Calculated properties

formula; space group; theory; remark; result
MgHg₂ZnTe₄; Pmm2, No. 25; DFT-PBEsol; -; energy of formation -0.35 eV/atom
BaZnFeH₆; F4̄3m, No. 216; DFT-PBEsol; doubtful; hole mass (harmonic mean over directions) 6.023 m_e